DFT results

According to HSE06, the Sc$_{4}$C$_{2}$SbTe (11$\bar{2}$0) surface (space group P$\bar{6}$m2) (thickness t = 3.4 Å) (remark: doubtful: it includes the strain energy of another functional's geometry) has a specific surface energy of 0.8 J m⁻².